Calculations on AgCu8 [P-31m] (+0.5% uniaxial strain along [1-100]) with GFN1-xTB (tight binding) yield a V/N of 14.5 Å³/atom.

With PET-OMat-S (machine-learned potential), we obtain for Pd2CuSb [Immm] (remark: doubtful) an E_form of -0.31 eV per atom.